## (100)-oriented Al₃Ir surface (P4₂/mnm), 6.5 Å film
HSE06 results
remark: doubtful: it includes the strain energy of another functional's geometry
surface energy γ: 2.1 J/m²

## (010)-oriented C₄HfMoNb₂ surface (C2/m), 6.3 Å film
r²SCAN+SOC results
remark: doubtful: it includes the strain energy of another functional's geometry
surface energy γ: 3.1 J/m²

## (010)-oriented AuBaS₃Sc surface (P2₁/m), 3.9 Å film
GGA-PBEsol results
surface energy γ: 0.5 J/m²

## Heusler MnFe2Al (Fm-3m), (110) surface, 4.0 Å film
GGA-PBEsol results
remark: not the ground state
surface energy γ: 2.6 J/m²

## CuMoO4-III (P-1), (100) surface, 4.6 Å film
GGA-PBEsol results
remark: not the ground state
surface energy γ: 2.2 J/m²

## (100)-oriented GaNbZr surface (P4/nmm), 5.7 Å film
r²SCAN+D3(BJ)-ATM results
surface energy γ: 2.5 J/m²

## SrTiO3 (P21/m), (100) surface, 16.1 Å film
LDA+U results
remark: doubtful: it includes the strain energy of another functional's geometry
surface energy γ: 1.1 J/m²

## GeS (R3m), (11-20) surface, 7.5 Å film
PET-OMAD-S (machine-learned potential) results
surface energy γ: 0.3 J/m²

## (001)-oriented Co₂CrIr surface (Cmcm), 4.0 Å film
GGA-PBEsol results
remark: doubtful
surface energy γ: 2.8 J/m²

## (101)-oriented CuGaZr₄ surface (P4/mcc), 4.1 Å film
HSE06 results
remark: doubtful: it includes the strain energy of another functional's geometry
surface energy γ: 1.7 J/m²

## (100)-oriented GeO₆V₂ surface (C2/m), 13.8 Å film
HSE06 results
remark: doubtful: it includes the strain energy of another functional's geometry
surface energy γ: 0.5 J/m²

## (110)-oriented InPtZnZr surface (F4̄3m), 6.9 Å film
SevenNet-l3i5 (machine-learned potential) results
surface energy γ: 0.6 J/m²

## (010)-oriented AlGaN₅Sc₃ surface (Imm2), 4.4 Å film
HSE06 results
surface energy γ: 1.0 J/m²

## (0001)-oriented GaRhZn₂ surface (P6₃/mmc), 7.9 Å film
r²SCAN+D3(BJ) results
surface energy γ: 1.4 J/m²

## (100)-oriented As₂PdZr surface (P4/nmm), 3.9 Å film
optB88-vdW results
remark: doubtful: it includes the strain energy of another functional's geometry
surface energy γ: 1.1 J/m²

## (100)-oriented CaLaZn surface (I4mm), 9.0 Å film
r²SCAN results
surface energy γ: 0.9 J/m²

## Sc4Ru2PdGa (R-3m), (11-20) surface, 6.8 Å film
PET-OMAD-S (machine-learned potential) results
surface energy γ: 1.6 J/m²

## (100)-oriented Au₃Cu₂Pd₃ surface (Immm), 5.9 Å film
r²SCAN+SOC results
remark: doubtful: it includes the strain energy of another functional's geometry
surface energy γ: 1.6 J/m²

## Cu6Zn (R-3), (10-11) surface, 4.2 Å film
HSE06 results
remark: doubtful: it includes the strain energy of another functional's geometry
surface energy γ: 1.6 J/m²

## (100)-oriented As₄Ga₅Sb surface (I4̄), 13.6 Å film
GGA-PBEsol results
surface energy γ: 0.9 J/m²

## Ba2Pt3Zn6 (P-62m), (10-10) surface, 20.3 Å film
HISS results
remark: doubtful: it includes the strain energy of another functional's geometry
surface energy γ: 0.7 J/m²

## (100)-oriented AgAuPdSc surface (I4̄m2), 8.0 Å film
r²SCAN results
surface energy γ: 1.5 J/m²

## (001)-oriented FeNiPt surface (C2), 10.6 Å film
vdW-DF-cx results
remark: doubtful: it includes the strain energy of another functional's geometry
surface energy γ: 2.4 J/m²

## (112̄0)-oriented P₄Sn₃ surface (R3̄m), 8.2 Å film
GGA-PBEsol results
surface energy γ: 0.5 J/m²

## (112̄0)-oriented AuCo₂Cu₃Sn₆ surface (P312), 10.6 Å film
LDA results
remark: doubtful: it includes the strain energy of another functional's geometry
surface energy γ: 1.2 J/m²

## Ca3PdNi (P21/m), (010) surface, 8.3 Å film
PET-OMat-S (machine-learned potential) results
surface energy γ: 0.7 J/m²

## Bi2Se2Te (Immm), (100) surface, 6.4 Å film
LDA results
remark: doubtful: it includes the strain energy of another functional's geometry
surface energy γ: 0.6 J/m²

## Hf2NiSi2 (C2/m), (010) surface, 3.8 Å film
SevenNet-0 (machine-learned potential) results
surface energy γ: 2.2 J/m²

## WMo2Ge6 (Fmmm), (010) surface, 8.2 Å film
r²SCAN results
surface energy γ: 1.5 J/m²

## TiAuAl (F-43m), (110) surface, 12.8 Å film
r²SCAN+SOC results
remark: doubtful: it includes the strain energy of another functional's geometry
surface energy γ: 2.0 J/m²

## HfIrIn (P-62m), (10-10) surface, 22.1 Å film
HSEsol results
remark: doubtful: it includes the strain energy of another functional's geometry
surface energy γ: 2.2 J/m²

## (101)-oriented PdSr₂ surface (I4/mcm), 10.1 Å film
r²SCAN+SOC results
remark: doubtful: it includes the strain energy of another functional's geometry
surface energy γ: 0.5 J/m²